First-principles data

A Hf$_{Zr}$-Ti$_{Zr}$ pair in monoclinic zirconium oxide (space group P2$_{1}$/c) (charge -2, spin 1, about C1 symmetry, nucleus: Zr with 7 O at 1.98 to 2.32 Å, 3.93 Å from the atom with the most spin) was studied in DD-PBE0 on HSE06 geometries (remark: hardly checked against measurements for such a metal; the isotropic part lacks core polarization), where its axial ⁹¹Zr hyperfine coupling b (A∥ = a + 2b) equals 0.40 MHz.